Compound & Space group & Case & Method & Remark & Result \\
\hline
amorphous SiO2 with 4.1 OH per nm² & - & reaction [C4H10O2Si]H* + Ru(EtCp)2 → [C4H10O2Si]Ru(EtCp)* + EtCpH (Ru(EtCp)2 = bis(ethylcyclopentadienyl)ruthenium) at a full inhibitor layer of butyltrihydroxysilane (bound by Si(nBu)(OH)3 + H* → SiC4H11O2* + H2O; 2.8 per nm²), less one molecule per cell,, 1.45 nm² cell & r2SCAN+rVV10 & not checked against measurements; an unconfirmed saddle; one patch of a glass that a learned potential made; the slab has a lower form & E_TS − E(separated reactants) 1.04 eV; activation barrier relative to the adsorbed state 2.08 eV \\
NiCl2 (bulk) & R-3m & etch reaction NiCl2(s) + PEt3(g) → NiCl2(PEt3)(g) & HSE06-D3(BJ)//r2SCAN+rVV10 & only r2SCAN+rVV10 has a lab check's verdict; a structure isn't fully relaxed; another spin state is close in energy & total reaction energy per atom removed 1.02 eV \\